Computed values

H atom transfer from adsorbed CH3CHCH2 to the Si-terminated NiSi2(111) surface, leaving CH3CHCH*; RPBE//rev-vdW-DF2; energy barrier for the surface reaction from the adsorbed initial state: 1.46 eV; apparent activation energy relative to the gas-phase reactant: 1.13 eV
loss of one Cl atom from adsorbed AlCl3 to the Mo(321) surface, leaving AlCl2* and Cl*; rev-vdW-DF2 (remark: this method missed its lab check; it probably has a faster way to split); energy barrier for the surface reaction from the adsorbed initial state: 0.13 eV; apparent activation energy relative to the gas-phase reactant: -3.39 eV
reaction Al(N(CH3)2)2(Cp)* → Al(N(CH3)2)2* + (Cp)* on Al-terminated γ-TiAl(110); rev-vdW-DF2 (remark: this method missed its lab check); energy barrier for the surface reaction from the adsorbed initial state: 0.28 eV; apparent activation energy relative to the gas-phase reactant: -2.36 eV
reaction Si2H6* → SiH3SiH2* + H* on Si-terminated tetragonal MoSi2(112) precovered with 4.0 N(CH3)2 per nm², 1.24 nm² of surface per periodic cell; rev-vdW-DF2 (remark: this method missed its lab check on clean surfaces' barriers; the barrier may be too high, as the path starts above the reactants' lowest state; the saddle is mainly another motion than the bond's breaking); energy barrier for the surface reaction from the adsorbed initial state: 1.03 eV; E_a of the reverse step, with the products adsorbed apart as the reference: 1.45 eV; apparent activation energy relative to the gas-phase reactant: 0.69 eV
loss of one H atom from adsorbed Rh(CH2CHCH2)(CO)2 to the Rh(111) surface, leaving Rh(CH2CHCH)(CO)2* and H*; optB88-vdW//rev-vdW-DF2 (remark: the same calculation in rev-vdW-DF2 missed its lab check); energy barrier for the surface reaction from the adsorbed initial state: 0.89 eV; apparent activation energy relative to the gas-phase reactant: -2.36 eV
*Nb(CH3)2 → *Nb(CH3) + *CH3 on the Si-terminated (10-12) facet of NbSi2; optB88-vdW//rev-vdW-DF2 (remark: the same calculation in rev-vdW-DF2 missed its lab check; a bond is so stretched that an adsorbate may be little more than its pieces); energy barrier for the surface reaction from the adsorbed initial state: 0.06 eV
the reaction BH3* → BH2* + H* on Ru(0001) precovered with 2.5 acac per nm², 1.59 nm² cell, acac: acetylacetonate; r2SCAN+rVV10//rev-vdW-DF2 (remark: the same calculation in rev-vdW-DF2 missed its lab check on clean surfaces' barriers; the top lies below the separated reactants or products); energy barrier for the surface reaction from the adsorbed initial state: 0.44 eV; E_a of the reverse step, with the products adsorbed apart as the reference: -0.08 eV
elementary step CH3CHCH2* → CH3CHCH* + H* at the N/Ti-terminated (100) surface of TiN; RPBE//rev-vdW-DF2 (remark: the reactant is unbound in this method, so this means little); energy barrier for the surface reaction from the adsorbed initial state: 1.31 eV
loss of one I atom from adsorbed BI3 to the Cu(111) surface, leaving BI2* and I*; RPBE//rev-vdW-DF2 (remark: the top lies below the separated reactants or products); energy barrier for the surface reaction from the adsorbed initial state: -0.01 eV; apparent activation energy relative to the gas-phase reactant: -0.33 eV
the reaction WOI4* → WI4* + O* on Si-terminated tetragonal WSi2(112); optB88-vdW//rev-vdW-DF2 (remark: the same calculation in rev-vdW-DF2 missed its lab check; the surface itself rearranges; only an estimate, as no saddle converged); energy barrier for the surface reaction from the adsorbed initial state: 0.75 eV; apparent activation energy relative to the gas-phase reactant: -2.89 eV
CH4* ⟶ CH3* + H* at the Si-terminated (011) facet of IrSi (lattice constants b < a < c); optB88-vdW//rev-vdW-DF2 (remark: the same calculation in rev-vdW-DF2 missed its lab check); energy barrier for the surface reaction from the adsorbed initial state: 1.22 eV; apparent activation energy relative to the gas-phase reactant: 1.03 eV
the reaction Ir(C2H4)(Cp)* → Ir(Cp)* + C2H4* on Al/Ir-terminated IrAl(110); r2SCAN+rVV10//rev-vdW-DF2 (remark: the same calculation in rev-vdW-DF2 missed its lab check); energy barrier for the surface reaction from the adsorbed initial state: 1.39 eV
loss of a C atom from CNH* to the Al-terminated Al3Ta(110) surface, leaving NH* + C*; rev-vdW-DF2 (remark: this method missed its lab check); energy barrier for the surface reaction from the adsorbed initial state: 0.80 eV
loss of one O atom from adsorbed HCO to the Ir(211) surface, leaving CH* and O*; rev-vdW-DF2 (remark: this method missed its lab check); energy barrier for the surface reaction from the adsorbed initial state: 1.03 eV
the reaction CH2CCHC(CH2)OH* → CH2CCHC(CH2)O* + H* on Si-terminated PtSi(011) (axes b < a < c); r2SCAN+rVV10//rev-vdW-DF2 (remark: the same calculation in rev-vdW-DF2 missed its lab check; the barrier may be too low, as DFT didn't follow the whole path); energy barrier for the surface reaction from the adsorbed initial state: 0.45 eV; apparent activation energy relative to the gas-phase reactant: -3.01 eV
H atom transfer from adsorbed CH2C(CH2)C(CH2)CH2 to the Al-terminated RuAl(100) surface, leaving CH2C(CH)C(CH2)CH2*; optB88-vdW//rev-vdW-DF2 (remark: the same calculation in rev-vdW-DF2 missed its lab check); energy barrier for the surface reaction from the adsorbed initial state: 1.89 eV
reaction ScBr* → Sc* + Br* on Al/Sc-terminated Al3Sc(111) precovered with 12.1 N per nm², 1.16 nm² of surface per periodic cell; r2SCAN+rVV10//rev-vdW-DF2 (remark: the same calculation in rev-vdW-DF2 missed its lab check on clean surfaces' barriers; the surface itself rearranges; the layer rearranges into a higher form than its reference, and a lower one may exist; the layer has a lower arrangement that the search missed; the barrier may be too high, as the path starts above the reactants' lowest state; the saddle has no imaginary mode on a rigid slab; may include a further rebuilding of the surface); energy barrier for the surface reaction from the adsorbed initial state: 0.88 eV
dissociation of adsorbed Al(N(CH3)2)(Cp) into adsorbed Al(Cp) and N(CH3)2 fragments on the Al/Rh-terminated RhAl(110) surface; optB88-vdW//rev-vdW-DF2 (remark: the same calculation in rev-vdW-DF2 missed its lab check); energy barrier for the surface reaction from the adsorbed initial state: 0.63 eV
loss of one F ligand from Al(CH3CH(CH2)CH3)F2* to form Al(CH3CH(CH2)CH3)F* and F* on Al3Ti(110) with Al termination; rev-vdW-DF2 (remark: this method missed its lab check); energy barrier for the surface reaction from the adsorbed initial state: 0.61 eV; apparent activation energy relative to the gas-phase reactant: -1.38 eV
*CH2CH → *CH2 + *CH on the Si-terminated (110) facet of Mo3Si; r2SCAN+rVV10//rev-vdW-DF2 (remark: the same calculation in rev-vdW-DF2 missed its lab check); energy barrier for the surface reaction from the adsorbed initial state: 1.22 eV
reaction hfac* → CF3CCHC(CF3)O* + O* on Al-terminated θ-CuAl2(001), hfac: hexafluoroacetylacetonate; RPBE//rev-vdW-DF2 (remark: the surface itself rearranges); energy barrier for the surface reaction from the adsorbed initial state: 0.21 eV
reaction H2O* → OH* + H* on Si-terminated CoSi2(111) precovered with 5.4 SiCl per nm², 1.12 nm² of surface per periodic cell; optB88-vdW//rev-vdW-DF2 (remark: the same calculation in rev-vdW-DF2 missed its lab check on clean surfaces' barriers); energy barrier for the surface reaction from the adsorbed initial state: 0.43 eV; E_a of the reverse step, with the products adsorbed apart as the reference: 0.92 eV; TS energy shift, covered minus clean surface, gas-referenced: -0.12 eV
elementary step CH3C(CH2)NC(CH3)NCCH2* → CH2C(CH2)NC(CH3)NCCH2* + H* on the Ni-terminated (100) surface of δ-Ni2Si (axes b < a < c); r2SCAN+rVV10//rev-vdW-DF2 (remark: the same calculation in rev-vdW-DF2 missed its lab check); energy barrier for the surface reaction from the adsorbed initial state: 0.72 eV; apparent activation energy relative to the gas-phase reactant: -3.32 eV
CoH* → Co* + H* on Co(0001); RPBE//rev-vdW-DF2 (remark: the saddle is mainly another motion than the bond's breaking); energy barrier for the surface reaction from the adsorbed initial state: 0.05 eV
reaction Mo(N(CH3)2)3(NH)* → Mo(N(CH3)2)3N* + H* on Mo/N-terminated β-Mo2N(001); rev-vdW-DF2 (remark: this method missed its lab check); energy barrier for the surface reaction from the adsorbed initial state: 0.96 eV
the reaction CH3C(CH2)NH2* → CH3C(CH2)NH* + H* on Ni/Si-terminated NiSi(111); rev-vdW-DF2 (remark: this method missed its lab check); energy barrier for the surface reaction from the adsorbed initial state: 1.23 eV; apparent activation energy relative to the gas-phase reactant: -1.08 eV
the reaction CH3C(CH3)NC(CH3)N* → CH3C(CH2)NC(CH3)N* + H* on Al/Ni-terminated NiAl(110); r2SCAN+rVV10//rev-vdW-DF2 (remark: the same calculation in rev-vdW-DF2 missed its lab check); energy barrier for the surface reaction from the adsorbed initial state: 0.74 eV
elementary step CH2NC* → CH2* + CN* on Si-terminated RhSi(011) in the MnP structure (b < a < c setting); rev-vdW-DF2 (remark: this method missed its lab check); energy barrier for the surface reaction from the adsorbed initial state: 1.41 eV